Simulation summary

Compound, Case, Theory, Remark, ⁷¹Ga quadrupole coupling constant (C_Q) [MHz], Asymmetry parameter of the nuclear quadrupole interaction
low-density a-InGaZnO4 (ρ = 5.24 g/cm³), "Ga atom (bonded to 4 O; 3.97 Å from the defect) at an O vacancy holding two H (charge 0; as two H on metals; the missing O was bonded to 2 In and 2 Zn; nearest metals Zn at 2.1 Å, In at 2.2 Å, Zn at 2.6 Å, In at 3.2 Å and Ga at 3.4 Å)", r²SCAN, such values missed their lab check; a learned potential made the glass; includes a lasting rearrangement of the glass, 20.1, 0.87